Simulation summary

| Compound | Space group | System | Method | Result |
|---|---|---|---|---|
| AuIrTi | C2/m | (100) face, slab thickness = 13.1 Å | DFT (PBEsol) | D(E) averaged from about 0.2 eV below to about 0.2 eV above EF 0.821 states/eV per atom |
| HfSbS4 | C2/m | - | rev-vdW-DF2 | D(E) averaged from about 0.2 eV below to about 0.2 eV above EF 0.303 states/eV per atom |
| Zn2Ag8Sc | - | thin film exposing the (110) face, thickness t ≈ 8 Å (ordered-cell indices), Au substitution at the outermost Ag sites | HSE06 hybrid DFT | D(E) averaged from about 0.2 eV below to about 0.2 eV above EF 0.332 states/eV per atom |
| NbHf2Ge | P4/mmm | (110) face, slab thickness = 7.4 Å | r2SCAN meta-GGA | D(E) averaged from about 0.2 eV below to about 0.2 eV above EF 0.854 states/eV per atom |
| In2Au2La | I4/mmm | (100) face, slab thickness = 4.4 Å | r2SCAN meta-GGA | D(E) averaged from about 0.2 eV below to about 0.2 eV above EF 1.086 states/eV per atom |
| Y6SbTe3S2 | C2/m | (010) surface, 12.3 Å film | DFT (PBEsol) | D(E) averaged from about 0.2 eV below to about 0.2 eV above EF 0.518 states/eV per atom |
| CoGe2 (cobalt digermanide) | - | thin film exposing the (100) face, thickness: approx. 7 Å | r2SCAN meta-GGA | D(E) averaged from about 0.2 eV below to about 0.2 eV above EF 0.536 states/eV per atom |
| PdPt3V2 | Cmmm | (010) face, slab thickness = 11.4 Å | r2SCAN meta-GGA | D(E) averaged from about 0.2 eV below to about 0.2 eV above EF 0.793 states/eV per atom; spin polarization around the Fermi energy 52.82 %; largest atomic spin magnetic moment 2.092 μB |